First-principles data

Q: What does PBEsol give for atomic N_ads on the (111) face of Cu (copper) [Fm-3m, No. 225] (unreconstructed (557) vicinal, 12.4 Å wide terraces separated by A steps (close-packed, square microfacets), N in mid-terrace fcc hollows with 3 bonds to terrace Cu, N–N spacing 7.6 Å parallel to the steps) (remark: converged only to about 0.04 eV)?
A: The change in the work function from the clean surface's is 0.21 eV.